Calculated properties

- trinickel silicide in Pm-3m: MACE-MPA-0 (machine-learned potential) polycrystalline longitudinal elastic wave velocity vl 6.565 km s⁻¹, aggregate shear-wave velocity VS 3.507 km s⁻¹, elastic Debye temperature θD 528.1 K
- Sr4SO3 in P-43m: MACE-MPA-0 (machine-learned potential) polycrystalline longitudinal elastic wave velocity vl 3.891 km s⁻¹, aggregate shear-wave velocity VS 1.209 km s⁻¹, elastic Debye temperature θD 139.5 K
- Cr2Pd2AgAu3 in Fmmm: PBEsol polycrystalline longitudinal elastic wave velocity vl 4.183 km s⁻¹, aggregate shear-wave velocity VS 2.014 km s⁻¹, elastic Debye temperature θD 269.8 K
- Y6Ga2O in Fm-3m: MACE-MPA-0 (machine-learned potential) polycrystalline longitudinal elastic wave velocity vl 4.465 km s⁻¹, aggregate shear-wave velocity VS 2.440 km s⁻¹, elastic Debye temperature θD 280.5 K